First-principles data

At the ωB97M-V//r2SCAN+rVV10 level, the reaction O-H* + HfCp(NMe2)3 → O-Hf(C5H5)(NMe2)2* + HNMe2 (HfCp(NMe2)3 = (cyclopentadienyl)tris(dimethylamido)hafnium) at a full inhibitor layer of benzotriazole (bound by benzotriazole + OH* → C6H4N3* + H2O; 2.1 per nm²) on amorphous SiO<sub>2</sub> with 4.1 OH/nm² (1.45 nm² cell) (remark: not checked against measurements; one patch of a glass that a learned potential made; the slab has a lower form) shows a reaction energy from the separated reactants to the adsorbed products of -2.07 eV and a ΔE<sub>rxn</sub> (separated reactants → separated products) of -1.59 eV.
According to RPBE//rev-vdW-DF2, the loss of one H atom from adsorbed CH<sub>3</sub>C to the Al/Co-terminated CoAl(110) surface, leaving CH<sub>2</sub>C* and H* (remark: not checked against measurements) has a reaction energy with each species adsorbed separately of -0.02 eV.
According to RPBE//rev-vdW-DF2, the splitting of adsorbed N<sub>2</sub> into 2 adsorbed nitrogen atoms on the ruthenium (0001) surface carrying 5.9 NH species per square nanometer (1.02 nm² cell) (remark: not checked against measurements) has a reaction energy with each species adsorbed separately of -0.42 eV.
According to r2SCAN+rVV10, the reaction SiH2(NEt2)2 → SiH(NEt2)2* + H* (SiH2(NEt2)2 = bis(diethylamino)silane) on bare Cu(111) (1.48 nm² cell) (remark: not checked against measurements) has a ΔE<sub>rxn</sub> (separated reactants → adsorbed products, surface annealed) of -2.11 eV.
According to optB88-vdW//rev-vdW-DF2, HCN* dissociation to CN* + H* on the (110) face of the γ phase of TiAl, Al-terminated (remark: not checked against measurements) has a reaction energy with each species adsorbed separately of 0.08 eV.
At the rev-vdW-DF2 level, the CH<sub>3</sub>C(CH)O* fragmentation step giving CH<sub>3</sub>CO* + CH* on an Ir(211) slab (remark: not checked against measurements) shows a reaction energy with each species adsorbed separately of -0.50 eV.
According to optB88-vdW//rev-vdW-DF2, Al(CH<sub>3</sub>)<sub>2</sub>ClI* dissociation into Al(CH<sub>3</sub>)ClI* and CH<sub>3</sub>* on the Al-terminated θ-CuAl<sub>2</sub>(001) surface (remark: this method puts whole depositions too far uphill) has a reaction energy with each species adsorbed separately of -0.27 eV.
At the rev-vdW-DF2 level, H loss from SiH<sub>2</sub>Cl* to give SiHCl* and H* on Si-terminated C49-TiSi<sub>2</sub>(021) (a axis shortest, b axis longest) (remark: not checked against measurements) shows a reaction energy with each species adsorbed separately of -0.15 eV.
At the rev-vdW-DF2 level, the reaction CH3CC* → CH2CC* + H* on W(110) (remark: not checked against measurements) shows a reaction energy with each species adsorbed separately of 0.13 eV.
At the HSE06-D3(BJ)//r2SCAN+rVV10 level, the reaction O-H* + Ru(tmm)(CO)3 → O-Ru(CO)3(tmm·H)* (Ru(tmm)(CO)3 = tricarbonyl(trimethylenemethane)ruthenium) at a full inhibitor layer of acetylacetone (enol) (bound by Hacac + OH* → C5H7O2* + H2O; 3.6 per nm²), less one molecule per cell, on amorphous Al2O3 with 7.2 OH per nm² (1.11 nm² cell) (remark: not checked against measurements; one patch of a glass that a learned potential made; the slab has a lower form) shows a reaction energy from the separated reactants to the adsorbed products of 0.51 eV.
At the rev-vdW-DF2 level, *CH<sub>3</sub>C(CH<sub>2</sub>)OH → *CH<sub>3</sub>C(CH)OH + *H on RuAl(100) (Al-terminated) (remark: not checked against measurements) shows a reaction energy with each species adsorbed separately of 0.38 eV.
At the r2SCAN+rVV10//rev-vdW-DF2 level, the reaction Mo((CH3)3CN)2(CH3)Cl* → Mo((CH3)3CN)2Cl* + CH3* on Mo(110) (remark: this method puts whole depositions too far uphill; a ligand is bound by another atom than usual) shows a reaction energy with each species adsorbed separately of -0.23 eV.
At the r2SCAN+rVV10//rev-vdW-DF2 level, CCHCHCCHC(C)O* → CCHCHCCHCO* + C* on Rh(211) (remark: not checked against measurements; the slab's lower magnetic state isn't used) shows a reaction energy with each species adsorbed separately of -0.80 eV.
According to optB88-vdW//rev-vdW-DF2, the reaction Al(dmap)(CH3)* → Al(dmap)* + CH3* on Ni(111) (dmap: 1-dimethylamino-2-propoxide) (remark: this method puts whole depositions too far uphill) has a reaction energy with each species adsorbed separately of -0.10 eV.
According to r2SCAN+rVV10, the reaction [C2H3O2]* + Hf(NEtMe)4 → NEtMe* + [C2H3O2]Hf(NEtMe)3* (Hf(NEtMe)4 = tetrakis(ethylmethylamido)hafnium) at a full inhibitor layer of acetic acid (bound by AcOH + OH* → C2H3O2* + H2O; 6.7 per nm²), less one molecule per cell, on amorphous HfO<sub>2</sub> with 6.7 OH/nm² (1.19 nm² cell) (remark: not checked against measurements; one patch of a glass that a learned potential made) has a reaction energy from the separated reactants to the adsorbed products of 0.51 eV.
According to optB88-vdW//rev-vdW-DF2, the reaction cyclo[CH(SiCl)CHCHCHCH]* → (Cp)* + SiCl* on Ni/Si-terminated NiSi(010) (axes b < a < c) (remark: not checked against measurements) has a reaction energy with each species adsorbed separately of -0.23 eV.